1. hexagonal delafossite CuYO2, ε_biax = -0.5% in the (0001) plane: DFT-r2SCAN elastic strain energy 0.480 meV atom⁻¹, ⟨σ_∥⟩ (tension positive) -1.012 GPa
2. thortveitite (Sc2Si2O7), +1% strain applied along the [001] axis: r2SCAN+D3(BJ)-ATM elastic strain energy 0.634 meV atom⁻¹, longitudinal stress in uniaxial tension (+) or compression (−) 1.790 GPa
3. wolframite-type TaGaO4, ε_biax = -2.4% in the (001) plane: DFT-PBEsol elastic strain energy 14.72 meV atom⁻¹, ⟨σ_∥⟩ (tension positive) -9.578 GPa
4. MnFe2Ni (I4/mmm), +1% biaxial strain in the (001) plane: PET-OMat-S (machine-learned potential) elastic strain energy 1.469 meV atom⁻¹, ⟨σ_∥⟩ (tension positive) 1.988 GPa
5. CdMgRb2F6 (#225), ε_biax = +1.5% in the (001) plane: SevenNet-l3i5 (machine-learned potential) elastic strain energy 2.595 meV atom⁻¹, ⟨σ_∥⟩ (tension positive) 1.685 GPa
6. TaRbF6 (#225), +2% strain applied along the [111] axis: DFT-PBEsol elastic strain energy 0.132 meV atom⁻¹, longitudinal stress in uniaxial tension (+) or compression (−) 0.082 GPa
7. chalcopyrite MgSiAs2, ε_biax = -3% in the (001) plane: r2SCAN+D3(BJ) elastic strain energy 10.62 meV atom⁻¹, ⟨σ_∥⟩ (tension positive) -2.539 GPa
8. Zn2CdS3 (#119), +3% biaxial strain in (001), no Poisson relaxation: PET-MAD-S 1.6 (machine-learned potential) elastic strain energy 16.44 meV atom⁻¹, ⟨σ_∥⟩ (tension positive) 3.875 GPa
9. B2NP (#26), ε_biax = +2.4% in the (001) plane: DFT-PBEsol elastic strain energy 18.03 meV atom⁻¹, ⟨σ_∥⟩ (tension positive) 13.58 GPa
10. TlRb3Cl4 (#139), +3% biaxial strain in (100), no Poisson relaxation: DFT-PBEsol elastic strain energy 8.020 meV atom⁻¹, ⟨σ_∥⟩ (tension positive) 1.139 GPa
11. CdBeGe2As4 (#82), uniaxially strained by +2% along [001], zero transverse strain: DFT-PBEsol elastic strain energy 2.824 meV atom⁻¹, longitudinal stress in uniaxial tension (+) or compression (−) 2.024 GPa
12. In2BP3 (#119), +1.5% strain applied along the [001] axis: DFT-r2SCAN elastic strain energy 1.689 meV atom⁻¹, longitudinal stress in uniaxial tension (+) or compression (−) 1.844 GPa